We ran r2SCAN on vanadium pentoxide (Fdd2) and found that its Fröhlich α (electrons) is 2.65, its electron polaron binding energy Ep is 305 meV, its polaronic electron mass is 4.9 mₑ, its Fröhlich polaron coupling constant for holes is 5.30 and its mean polar LO phonon energy is 112 meV.
When calcium thiogallate (Cccm) is calculated with r2SCAN, the Fröhlich α (electrons) is 1.43, the electron polaron binding energy Ep is 51 meV, the polaronic electron mass is 0.64 mₑ and the mean polar LO phonon energy is 35 meV.
We ran r2SCAN on Sr3Ta2O8 (C2/c) and found that its maximum phonon frequency is 778 cm-1, its highest zone-centre LO frequency is 778 cm-1, its DOS-weighted average phonon frequency ωav is 331 cm-1, its Debye temperature θD from the average phonon frequency is 635 K, its widest phononic band gap is 23 cm-1 and its zero-point energy is 61.6 meV/atom.
When free carriers (electrons) in Ga₂Ti₂O₇ (P2₁/c) is calculated with r²SCAN + SOC, the Seebeck coefficient α for a doping density of 1e+18/cm³ at 900 K is -813 μV K⁻¹, the Seebeck coefficient α for a doping density of 1e+19/cm³ at 900 K is -615 μV K⁻¹, the Seebeck coefficient α for a doping density of 1e+20/cm³ at 900 K is -416 μV K⁻¹ and the Seebeck coefficient α for a doping density of 1e+21/cm³ at 900 K is -216 μV K⁻¹.
When 1T-platinum disulfide is calculated with r²SCAN+rVV10, the Pt-projected mean phonon frequency is 153 cm-1 and the S-projected mean phonon frequency is 304 cm-1.
We ran r²SCAN and r²SCAN+rVV10 on CuAlSnSe4 (I-4) and found that its highest linear electro-optical (Pockels) coefficient is 6.59 pm/V, its maximum electro-optic figure of merit n³r is 157 pm/V and its maximum electro-optic figure of merit n³r/ε (ε along the field) is 15.2 pm/V.
When AgSiP (R3m) is calculated with r2SCAN, the root-mean-square displacement of silver along the c axis at 298 K is 0.093 Å, the root mean square atomic displacement (Ag, ⊥ c, 298 K) is 0.222 Å, the root-mean-square displacement of silicon along the c axis at 298 K is 0.091 Å, the root mean square atomic displacement (Si, ⊥ c, 298 K) is 0.091 Å, the root-mean-square displacement of phosphorus along the c axis at 298 K is 0.093 Å and the root mean square atomic displacement (P, ⊥ c, 298 K) is 0.087 Å.
We ran r2SCAN on MgHfRh2 (Fm-3m) (remark: without LO-TO splitting) and found that its maximum zone-center phonon frequency (no LO-TO splitting) is 299 cm-1.